Simulation summary

When ScTaP2O12S in Cc is calculated with hybrid DFT (HSE06), the calculated minimum direct band gap is 4.93 eV and the calculated band gap including spin-orbit coupling is 4.88 eV.
We ran r²SCANh on ilmenite-type SnMgO3 and found that its calculated minimum direct band gap is 4.69 eV, its volumetric mass density is 5.67 g/cc and its energy relative to the most stable decomposition products is 11 meV per atom.
When the indium vanadium oxide In2V2O7 in Fd-3m is calculated with r²SCAN+U+rVV10, the calculated minimum direct band gap is 1.08 eV.
When pyrochlore Mn2Y2O7 is calculated with hybrid DFT (HSE06), the calculated minimum direct band gap is 2.71 eV and the calculated band gap including spin-orbit coupling is 2.70 eV.